First-principles data

We ran r²SCAN+rVV10 on tetragonal potassium hexachlorostannate and found that its formation energy is -1.79 eV per atom. Experiment gives K2SnCl6 (Fm-3m) a formation enthalpy of -1477 kJ/mol (298 K).
We ran r2SCAN on orthorhombic LiPr<sub>4</sub>CuO<sub>8</sub> (space group #65) and found that its formation energy is -2.94 eV per atom.
When trigonal VFeZn (space group #156) is calculated with r2SCAN, the formation energy is -0.03 eV per atom.
We ran r²SCAN+rVV10 on monoclinic C<sub>18</sub>H<sub>16</sub>O<sub>2</sub> (space group #14) and found that its formation energy is -0.11 eV per atom.
When monoclinic Na<sub>2</sub>Mg<sub>2</sub>O<sub>3</sub> (space group #14) is calculated with r2SCAN, the formation energy is -2.23 eV per atom.
When orthorhombic ZrIr<sub>6</sub>Al<sub>5</sub> (space group #65) is calculated with r2SCAN, the formation energy is -0.99 eV per atom.
When orthorhombic TlZnRhF<sub>6</sub> (space group #74) is calculated with r2SCAN, the formation energy is -2.12 eV per atom.
When ZrPd5In4 (space group P4/mmm) is calculated with r2SCAN, the formation energy is -0.59 eV per atom.
We ran r²SCAN+U on Na2AlCrO4 (space group P2/m) and found that its formation energy is -2.56 eV per atom.
We ran r2SCAN on hexagonal NiSn (space group #194) and found that its formation energy is -0.21 eV per atom. In experiments on NiSn (phase not stated), the formation enthalpy is -62.7 kJ/mol (298 K).
When Y2H4Se (space group R-3m) is calculated with r2SCAN, the formation energy is -1.12 eV per atom.
When monoclinic Ca<sub>2</sub>InSbAs (space group #11) is calculated with r²SCAN+rVV10, the formation energy is -0.96 eV per atom.
We ran r2SCAN on tetragonal Y<sub>5</sub>Ag<sub>2</sub>Te (space group #140) and found that its formation energy is -0.53 eV per atom.
When orthorhombic Bi<sub>2</sub>S<sub>2</sub>BrCl (space group #25) is calculated with r²SCAN+rVV10, the formation energy is -0.68 eV per atom.
We ran r²SCAN+rVV10 on Ga2HfCl4F2 (space group C2/m) and found that its formation energy is -2.05 eV per atom.
When tetragonal Co<sub>6</sub>Ge<sub>2</sub>C (space group #123) is calculated with r2SCAN, the formation energy is 0.13 eV per atom.
When cubic Sc(BH<sub>4</sub>)<sub>3</sub> (space group #226) is calculated with r2SCAN, the formation energy is -0.27 eV per atom.
We ran r²SCAN+rVV10 on monoclinic Na<sub>2</sub>SrThBr<sub>8</sub> (space group #10) and found that its formation energy is -1.96 eV per atom.
When monoclinic Rb<sub>3</sub>NaAg<sub>2</sub>As<sub>2</sub> (space group #6) is calculated with r²SCAN+rVV10, the formation energy is -0.43 eV per atom.
When monoclinic AgBiMgTe<sub>3</sub> (space group #11) is calculated with r²SCAN+rVV10, the formation energy is -0.38 eV per atom.
When trigonal Mg<sub>7</sub>Au<sub>2</sub> (space group #164) is calculated with r2SCAN, the formation energy is -0.31 eV per atom.
When orthorhombic NiIrCu (space group #63) is calculated with r2SCAN, the formation energy is 0.08 eV per atom.
We ran r2SCAN on tetragonal Ti<sub>5</sub>MoMn<sub>4</sub> (space group #123) and found that its formation energy is -0.10 eV per atom.
When monoclinic K<sub>3</sub>YAc<sub>2</sub>Se<sub>6</sub> (space group #12) is calculated with r²SCAN+rVV10, the formation energy is -2.07 eV per atom.